{"compound": "HfO2 (polar orthorhombic, Pca2_1) with Y on 6.25% of cation sites and O-site vacancies of which 1.56% of O sites are compensating and 3.12% uncompensated", "system": "stress-free, one Hf30Y2O61 SQS, monodomain, 1 = long axis, 3 = polarization direction with fluorite as the nonpolar reference", "method": "GGA-PBEsol", "remark": "not checked against measurements; an electronic state is unsure", "d33 [pm/V]": -2.9, "d31 [pm/V]": -1.7, "d32 [pm/V]": -1.7, "d15 [pm/V]": -2.0, "d24 [pm/V]": 7.2, "substrate-clamped piezoelectric response d33,f along c [pm/V]": -4.06}
{"compound": "InGaZnO4 in a low-density amorphous state at 5.53 g/cm³", "system": "Ga atom (bonded to 4 O; 3.88 Å from the defect) at an O vacancy (charge 0; the missing O was bonded to 2 Ga and 2 Zn; nearest metals Ga at 1.2 Å, Zn at 1.8 Å, Zn at 1.9 Å, Ga at 2.6 Å and Ga at 2.9 Å)", "method": "HSE06 on r2SCAN geometries", "remark": "such values missed their lab check; a learned potential made the glass", "NQCC C_Q for Ga-71 [MHz]": -7.8}
{"compound": "a-SiO2 slab with 4.1 surface OH per nm²", "system": "reaction [C4H12NSi]* + Ru(dmbd)(CO)3 → [C4H12NSi]Ru(dmbd)(CO)2* + CO (Ru(dmbd)(CO)3 = tricarbonyl(2,3-dimethylbutadiene)ruthenium) at a full inhibitor layer of bis(dimethylamino)dimethylsilane (bound by SiMe2(NMe2)2 + H* → SiC4H12N* + C2H7N; 2.1 per nm²), lateral cell area: 1.45 nm²", "method": "r2SCAN+rVV10", "remark": "an unconfirmed saddle; one patch of a glass that a learned potential made; the slab has a lower form", "length of the reacting Ru–N bond in the transition-state structure [Å]": 2.82, "length of the reacting Ru–C bond in the transition-state structure [Å]": 2.52}
{"compound": "cubic diamond (C)", "system": "substitutional B atom complexed with a substitutional B atom, most stable configuration of each charge state", "method": "DD-r2SCAN", "remark": "the pair may not be bound", "(-1/-2) level relative to the valence band maximum [eV]": 2.91, "pressure coefficient of the (-1/-2) charge transition level with respect to the valence band edge [meV/GPa]": 0, "pressure coefficient of the energy separation from the (-1/-2) level up to the CBM [meV/GPa]": 6}
{"compound": "thermal ALD growth of RuSi by successive exposure of Ru/Si-terminated CsCl-type RuSi(110) to RuH2(PF3)4, SiCl4 and finally H2", "system": "doses: 10 Pa for 2 s then 100 Pa for 10 s then 100 Pa for 10 s, with 5 s purges", "method": "a mean-field microkinetic model on r2SCAN+rVV10//rev-vdW-DF2 (worse than guessing on published processes)", "remark": "this model missed its lab check; growth from the precursor alone may be false", "minimum temperature of the ALD window, scanned from 50 to 400 °C [°C]": 175, "T_max of the ALD window (temperature scan from 50 to 400 °C) [°C]": 175}
{"compound": "CH2C(O)CHN(CH2)CH2O adsorbed on the Cu(111) surface", "method": "rev-vdW-DF2", "nearest surface Cu distance from adsorbate C [Å]": 2.08, "nearest surface Cu distance from adsorbate O [Å]": 2.02, "d_max(C-C) within the adsorbate [Å]": 1.46, "maximum C-O bond length within the adsorbate [Å]": 1.40, "maximum C-N bond length within the adsorbate [Å]": 1.48}
{"compound": "hydroxylated monoclinic ZrO2(-111), with 4.5 bridging OH per nm²", "system": "reaction O-H* + Ru(tmm)(CO)3 → O-Ru(CO)3(tmm·H)* (Ru(tmm)(CO)3 = tricarbonyl(trimethylenemethane)ruthenium) at a full inhibitor layer of butylphosphonic acid (bound by BuPO3H2 + OH* → PC4H10O3* + H2O; 4.5 per nm²), 1.33 nm² cell, gas at 10 Pa", "method": "transition-state theory on r2SCAN+rVV10", "remark": "not checked against measurements; a structure isn't fully relaxed; from a constrained structure, not a true saddle; other bonds change too; the reference layer relaxed to a lower form; with estimated vibrations", "base-10 logarithm of the Arrhenius A factor for reaction from the adsorbed precursor state in s⁻¹ at 250 °C": 13.2, "log10 of the rate constant from the adsorbed state in s⁻¹ at 250 °C": -56.0}
{"compound": "tellurantimony (Sb2Te3)", "system": "Na incorporated on the Sb sublattice", "method": "DD-RSH-CAM", "remark": "a further charge may be stable; this method missed its lab check", "most positive stable charge [e]": 0.00, "minimum stable charge state [e]": -2}
{"compound": "one W atom on free-standing monolayer 1H-WS2 with O in place of one S of the upper face", "method": "r2SCAN+rVV10", "remark": "not checked against measurements; a trap on the path costs more to leave; from below, a trap on the path costs more to leave; assumes that the spin changes freely", "top-to-bottom penetration barrier (E_b) from the as-landed adsorbed state [eV]": 2.32, "out-of-plane diffusion barrier across the sheet from the bottom side, from the landing site [eV]": 1.75}
{"compound": "aqueous cleavage of the Al-O bond of Al(OH)2(H2O)-OSi(OH)3 (a cluster model of a silicate of Al) by NH2OH (by its O)", "system": "plus 3 explicit H2O, etchant conc. 1 M, route beginning with attachment of the incoming group to the metal", "method": "B3LYP-D4/C-PCM", "remark": "this method missed its lab check; the metal has fewer neighbors than in many solids, so may react far more easily than its film; the metal may hold too few waters; ωB97M-V's barriers on metals are below measured ones; forms with a further bridge, which can be much lower, were left out", "ΔG(lower → upper point) at T = 25 °C using the barrier-determining pair from ωB97M-V [kJ/mol]": 64.7}
{"compound": "one Co atom on free-standing pristine monolayer 1H-MoSe2", "system": "where it lands", "method": "r2SCAN+rVV10", "Co Bader charge [e]": 0.39, "Hirshfeld magnetic moment of Co [μ_B]": 1.28, "total spin magnetic moment [μ_B]": 1, "r_min(Co–Se) [Å]": 2.21, "r_min(Co–Mo) [Å]": 2.58}
{"compound": "wurtzite Zn0.67Mg0.33O with 16.7% Be on the cation sublattice", "system": "no applied stress, one SQS realization with cell contents Zn24Mg16Be8O48", "method": "r2SCAN+rVV10", "remark": "not checked against measurements", "c-axis longitudinal acoustic velocity with piezoelectric stiffening [km/s]": 7.27}
{"compound": "pair of neutral Rb and Tc atoms in vacuum", "system": "head-on impact, CM-frame energies, lowest electronic state obtained", "method": "scalar-relativistic PBE0", "remark": "not checked against measurements", "closest-approach distance at 1000 eV [Å]": 0.649, "closest-approach distance at 3000 eV [Å]": 0.4648}
{"compound": "the reaction MoO2(C2H5)F* → MoO2F* + C2H5* on Mo(110)", "method": "harmonic transition-state theory on RPBE//rev-vdW-DF2", "log10 of the rate constant of the forward reaction in s⁻¹ at 200 °C": 8.4, "log10 of the rate constant of the forward reaction in s⁻¹ at 300 °C": 9.1, "log10 of the rate constant of the forward reaction in s⁻¹ at 400 °C": 9.6, "log10 of the reverse reaction rate per site in s⁻¹ at unit coverages and 300 °C": 4.8}
{"compound": "SiH2Cl2 on the bare (0001) facet of hexagonal La2O3", "system": "coverage 0.83 per nm², reacted: split into SiH2Cl (on La and O) and Cl (on La), 1 Si-Cl bond opened", "method": "rev-vdW-DF2//r2SCAN+rVV10", "remark": "not checked against measurements; other products may be lower", "E_ads for reactive adsorption from the gas phase (negative if exothermic) [eV]": -2.05}
{"compound": "an O vacancy near the interface of amorphous Al2O3 on amorphous In3GaZn2O8", "system": "5.2 Å into the amorphous Al2O3 from interface 2, at a site bonded to 3 Al", "method": "r²SCAN", "remark": "one site in one model; one charge is only metastable; the glass itself may hold the carrier; the same calculation in HSE06 missed its lab check", "E_t − E_v (+1/0), a-In3GaZn2O8 [eV]": 2.10}
{"compound": "WS2/MoS2/WS2 trilayer with AbA BaB AbA stacking", "system": "registry given bottom first, anions in caps, strained to a shared lattice constant a", "method": "optB86b-vdW", "remark": "not checked against measurements", "in-plane lattice parameter a [Å]": 3.166, "interlayer binding energy per unit area per interface [meV/Å²]": 25.35, "potential step ΔV (upper minus lower vacuum) [mV]": 0.0, "out-of-plane dipole moment per unit area P_2D (positive upward) [pC/m]": 0.000}
{"compound": "wurtzite AlN with 16.7% La on the cation sublattice", "system": "(0001) thin film, in-plane biaxial strain +1%, one Al40La8N48 quasirandom supercell, homogeneous ferroelectric switching along the path through the planar h-BN-like configuration", "method": "DFT-LDA", "remark": "the same calculation in r2SCAN+rVV10 missed its lab check; real films switch at far lower fields", "homogeneous-switching coercive field from the path's steepest slope, forward [MV/cm]": 34.2, "intrinsic coercive field from the maximum slope of the switching path, backward [MV/cm]": 32.4}
{"compound": "Nb5GaSn2", "space_group": "No. 140", "system": "at the r2SCAN equilibrium geometry", "method": "HSE", "ρ₀λ product along a (constant mean free path approximation) [×10⁻¹⁶ Ω m²]": 29.1, "resistivity–mean free path product for transport along c, constant-λ approximation [×10⁻¹⁶ Ω m²]": 15.4, "ρ×λ figure of merit (constant mean free path, from the isotropic average of the conductivity tensor) [×10⁻¹⁶ Ω m²]": 22.5}
{"compound": "Al(C2H5)3(ads) → Al(C2H5)2(ads) + C2H5(ads) on Al3Ta(110) with Al termination", "method": "rev-vdW-DF2", "remark": "it probably has a faster way to split; an earlier saddle may be higher", "Al-C separation at the saddle point for the dissociating bond [Å]": 2.90, "ν‡ (magnitude of the imaginary frequency, fixed slab) [cm^-1]": 21, "Q_ads^TS (Bader, net) [e]": -0.77, "ΔE_ZPE‡ for the forward reaction [eV]": -0.03}
{"compound": "In2O3 (amorphous)", "system": "In atom (bonded to 5 O; 3.35 Å from the defect) at an O vacancy (charge 0; the missing O was bonded to 3 In; nearest metals In at 1.7 Å, In at 2.1 Å, In at 2.3 Å, In at 3.3 Å and In at 4.0 Å)", "method": "LAK on r2SCAN geometries", "remark": "such values missed their lab check, which had only other elements; a learned potential made the glass; the structure isn't a minimum in HSE06; it may ionize in a larger cell", "¹¹⁵In NQCC (C_Q) [MHz]": 188}
{"compound": "H2S adsorbed on chlorinated monoclinic HfO2(-111), with 2.3 terminal Cl and 6.9 bridging Cl per nm²", "system": "coverage 0.76 per nm², intact", "method": "HSE06-D3//r2SCAN+rVV10", "remark": "not checked against measurements", "adsorbate binding energy E_b (more negative = stronger binding) [eV]": -0.32}
{"compound": "the reaction CH3C(C)CHC(CH3)CO* → CH3C(C)CHCCH3* + CO* on Ru(0001)", "method": "harmonic transition-state theory on optB88-vdW//rev-vdW-DF2", "remark": "the same calculation in rev-vdW-DF2 missed its lab check on barriers", "log10 of the rate constant of the forward reaction in s⁻¹ at 200 °C": 3.2, "log10 of the rate constant of the forward reaction in s⁻¹ at 300 °C": 5.0, "log10 of the rate constant of the forward reaction in s⁻¹ at 400 °C": 6.3, "log10 of the reverse reaction rate per site in s⁻¹ at unit coverages and 300 °C": 1.2}
{"compound": "CsCl-type RuAl(110) / 4 atomic planes of bcc W(110) / CsCl-type RuAl(110) junction", "system": "bottom-to-top order, commensurate at 2:4:2 surface unit cells, ≤3.9% strain, close-packed directions aligned", "method": "RPBE", "remark": "the same calculation in r2SCAN missed its lab check; an idealized interface", "W_a(W/top RuAl) [J/m2]": 4.99}
{"compound": "beta-Si3N4", "system": "P incorporated on the Si sublattice complexed with a N vacancy defect, q = 0, 3-fold coordinated N site, host N–Si bond lengths 1.73–1.74 Å", "method": "r²SCAN", "remark": "such values missed their lab check; the frozen core may make Si's shifts 10 to 20% too large", "Si 2p E_B(defective) − E_B(pristine) in the initial-state picture for an atom 4.4 Å from the defect centre [eV]": -0.25, "Si 2p E_B(defective) − E_B(pristine) in the initial-state picture for an atom 5.2 Å from the defect centre [eV]": -0.27}
{"compound": "AlMe2Cl adsorbed on fluorinated α-Al2O3(0001), with 5.1 terminal F and 5.1 bridging F per nm²", "system": "coverage 0.73 per nm², intact", "method": "r2SCAN+rVV10", "remark": "not checked against measurements; counts from the monomer, though the vapour can be largely dimers", "adsorbate binding energy E_b (more negative = stronger binding) [eV]": -1.77}
{"compound": "bare CoSi2(111), ending in a Si-Co-Si trilayer", "system": "reacted HBr (split into Br (on Co and Si) and H (on Co)), coverage 0.91 per nm²", "method": "r2SCAN on r2SCAN+rVV10 geometries", "remark": "other products may be lower", "WF after adsorption [eV]": 5.11}
{"compound": "clean, 2×1-reconstructed (001) face of silicon", "system": "band of the Si-Si stretch of SiH2 bonded to two Si (mixed with the motion of the slab's own bonds; the higher in wavenumber of 2 such; one mode per cell) at the reacting site after the step SiH2(g) → SiH2* (at the two atoms of one dimer (bare Si and bare Si)), lateral cell size 2.4 nm²", "method": "r2SCAN+rVV10", "remark": "the product may have lower forms", "⟨d⟩ of the stretching bonds [Å]": 2.321, "Cartesian force constant of the bonded pair projected onto the bond axis [eV/Å²]": 8.8, "weight of the assigned motion in the band [%]": 69}
{"compound": "zinc-blende GaAs", "system": "Ta incorporated on the Ga sublattice, neutral defect with 2 unpaired electrons", "method": "r2SCAN + T-matrix and Boltzmann transport", "remark": "this method missed its lab check; leaves out scattering by the defect's spin or reorientation", "lattice thermal conductivity at 300 K for a defect concentration of 1 × 10¹⁷ cm⁻³ [W/mK]": 42.5, "κ_L at 300 K with 1 × 10¹⁸ defects/cm³ [W/mK]": 42.1, "κ_L at 300 K with 1 × 10¹⁹ defects/cm³ [W/mK]": 38.7, "300 K lattice thermal conductivity at a defect density of 1E20 cm-3 [W/mK]": 26.0, "lattice thermal conductivity (LTC) with 1 × 10^21 defects/cm^3 at T = 300 K [W/mK]": 10.8}
{"compound": "gaseous chlorodiethylaluminium (AlEt2Cl)", "system": "Cl atom (bonded to Al), one molecule in free space", "method": "r2SCAN+rVV10", "d(Cl–Al) [Å]": 2.11}
{"compound": "NiSi(201)", "space_group": "No. 62", "system": "outer planes as cut: Si/Ni/Ni/Si at depths of 0.0/0.1/0.9/1.0 Å, axes: 5.2 × 3.4 × 5.6 Å", "method": "RPBE//rev-vdW-DF2", "remark": "not checked against measurements", "specific surface energy [J/m2]": 1.87}
{"compound": "rock-salt BaO", "system": "stress-free, space group Fm-3m, pseudocubic axes a ≤ b ≤ c", "method": "GGA-PBEsol", "remark": "the same calculation in PBEsol on the r2SCAN+rVV10 structure missed its lab check", "optical dielectric constant ε_opt (E ∥ a)": 4.28, "b-axis optical permittivity": 4.28, "c-axis electronic dielectric constant": 4.28}